Calculated properties

| formula | space group | system | method | result |
|---|---|---|---|---|
| Lu₂In | P6₃/mmc, hexagonal | - | GGA-PBEsol | density of states within about 0.2 eV of the Fermi level 1.135 states/eV per atom |
| CrB-type NbB | Cmcm | +4.5% biaxial strain in the (010) plane, other dimensions held | GGA-PBEsol | density of states within about 0.2 eV of the Fermi level 0.243 states/eV per atom; mean Fermi velocity 5.338 10⁵ m/s; energy relative to the unstrained cell 89.29 meV/atom; mean in-plane stress, positive in tension 25.57 GPa |
| TiW₂ | P3̄m1, trigonal | - | GGA-PBEsol | density of states within about 0.2 eV of the Fermi level 1.058 states/eV per atom; mean Fermi velocity 3.837 10⁵ m/s; Drude plasma energy (mean over directions) 6.100 eV; Drude plasma energy (in the basal plane) 6.190 eV; Drude plasma energy (along c) 5.915 eV; resistivity times mean free path, ρλ (mean over directions) 6.582 10⁻¹⁶ Ω m² |
| ordered W₀.₅Mo₀.₅Pt₂ | P4/mmm, tetragonal | +2.4% uniaxial strain along [001], other dimensions held | PBEsol+SOC | density of states within about 0.2 eV of the Fermi level 0.681 states/eV per atom |